First-principles data

the reaction HI* + O* → OH* + I* on Al/Cu-terminated η2-CuAl(001) (axes b < c < a) was studied in harmonic transition-state theory on r2SCAN+rVV10//rev-vdW-DF2 (remark: the same calculation in rev-vdW-DF2 missed its lab check on barriers), where its log10 of the forward rate constant in s⁻¹ at 200 °C, per site at unit coverages equals 11.8, its log10 of the forward rate constant in s⁻¹ at 300 °C, per site at unit coverages equals 12.0, its log10 of the forward rate constant in s⁻¹ at 400 °C, per site at unit coverages equals 12.2 and its log10 k_b (s⁻¹ per site, unit coverages) at 300 °C equals -2.7.

Within harmonic transition-state theory on rev-vdW-DF2, the reaction Rh(CH2CHCH2)3* + O* → Rh(CH2CHCH2)2* + CH2CHCH2O* on Rh(111) precovered with 5.7 CO per nm² (1.57 nm² cell) (remark: this method missed its lab check on clean surfaces' barriers; an adsorbed state may be short-lived; the barrier may be too low, as DFT didn't follow the whole path; DFT didn't follow the whole path) is found to have a log10 of the forward rate constant in s⁻¹ at 200 °C, per site at unit coverages of -2.9, a log10 of the forward rate constant in s⁻¹ at 300 °C, per site at unit coverages of -0.1 and a log10 of the forward rate constant in s⁻¹ at 400 °C, per site at unit coverages of 1.9.

the dissociation of adsorbed SiH2F into adsorbed SiH2 and F on Pt(111) was studied in harmonic transition-state theory on RPBE//rev-vdW-DF2 (remark: only an estimate, as no saddle converged; further bonds break past the saddle), where its log10 of the forward rate constant in s⁻¹ at 200 °C equals -2.5, its log10 of the forward rate constant in s⁻¹ at 300 °C equals 0.2 and its log10 of the forward rate constant in s⁻¹ at 400 °C equals 2.2.

the reaction Ru(C6H6)(tmm)* → Ru(cyclo[CCHCHCHCHCH])(tmm)* + H* on Ru(0001) precovered with 7.5 NH per nm² (1.59 nm² cell, tmm: trimethylenemethane) was studied in harmonic transition-state theory on RPBE//rev-vdW-DF2 (remark: the layer has a lower arrangement that the search missed; the barrier may be too high, as the path starts above the reactants' lowest state; may be too fast, as any rise to the separated fragments isn't counted; the reactant is unbound in this method, so this means little), where its log10 of the forward rate constant in s⁻¹ at 200 °C equals 10.5, its log10 of the forward rate constant in s⁻¹ at 300 °C equals 10.9 and its log10 of the forward rate constant in s⁻¹ at 400 °C equals 11.3.

the RuCl2(CO)3* → RuCl(CO)3* + Cl* step on CsCl-type RuSi(110) with Ru/Si termination and a N(CH3)2 precoverage of 3.1 nm⁻² (0.97 nm² cell) was studied in harmonic transition-state theory on RPBE//rev-vdW-DF2 (remark: the surface itself rearranges; the barrier may be too high, as the path starts above the reactants' lowest state; may be too fast, as any rise to the separated fragments isn't counted), where its log10 of the forward rate constant in s⁻¹ at 200 °C equals 1.2, its log10 of the forward rate constant in s⁻¹ at 300 °C equals 3.1 and its log10 of the forward rate constant in s⁻¹ at 400 °C equals 4.5.

Within harmonic transition-state theory on rev-vdW-DF2, the surface step Ir(acac)3* → Ir(CH3C(O)CC(CH3)O)(acac)2* + H* on a slab of Ir(211) carrying 2.2 preadsorbed Si atoms per nm² (1.82 nm² cell, acac: acetylacetonate) (remark: this method missed its lab check on clean surfaces' barriers; the barrier may be far too high, as the path may not begin at the reactant's lowest pose; may be too fast, as any rise to the separated fragments isn't counted) is found to have a log10 of the forward rate constant in s⁻¹ at 200 °C of 4.9, a log10 of the forward rate constant in s⁻¹ at 300 °C of 6.3, a log10 of the forward rate constant in s⁻¹ at 400 °C of 7.4 and a reactive sticking coefficient at 300 °C (log10) of 0.0.

Within harmonic transition-state theory on optB88-vdW//rev-vdW-DF2, the reaction Ta(CH3)3(NH2)Cl2* + H* → Ta(CH3)2(NH2)Cl2* + CH4* on N-terminated ε-TaN(10-11) (remark: the same calculation in rev-vdW-DF2 missed its lab check on barriers; a bond is so stretched that an adsorbate may be little more than its pieces; a pose with a barely broken bond is lower; the barrier may be far too high, as the path may not begin at the reactant's lowest pose; the path may not begin at the reactant's pose; no saddle, as the path falls straight to the products) is found to have a log10 of the forward rate constant in s⁻¹ at 200 °C, per site at unit coverages of -2.6, a log10 of the forward rate constant in s⁻¹ at 300 °C, per site at unit coverages of 0.1 and a log10 of the forward rate constant in s⁻¹ at 400 °C, per site at unit coverages of 1.9.

the splitting of surface-bound CH3CH2I into surface-bound C2H5 and I on the molybdenum (110) surface already carrying 2.3 cyclopentadienyl ligands per square nanometer (1.75 nm² cell) was studied in harmonic transition-state theory on r2SCAN+rVV10//rev-vdW-DF2 (remark: the same calculation in rev-vdW-DF2 missed its lab check on clean surfaces' barriers), where its log10 of the forward rate constant in s⁻¹ at 200 °C equals 10.3, its log10 of the forward rate constant in s⁻¹ at 300 °C equals 10.7, its log10 of the forward rate constant in s⁻¹ at 400 °C equals 11.1 and its log10 k_b (s⁻¹ per site, unit coverages) at 300 °C equals -9.3.